First-principles data

compound  case  method  remark  quadrupole coupling C_Q of ⁶⁷Zn [MHz]
InGaZnO4 with an amorphous structure  Zn atom (bonded to 4 O; 3.73 Å from the defect) at interstitial H (charge -1; as a hydroxyl; nearest metals Zn at 2.4 Å, Ga at 2.6 Å, In at 2.6 Å, In at 2.9 Å and Zn at 3.2 Å)  LAK on r²SCAN geometries  such values missed their lab check; a learned potential made the glass; it may ionize in a larger cell; metals trap two of the electrons, and in HSE06 such forms are almost never as stable as charge +1; includes a lasting rearrangement of the glass  -16.8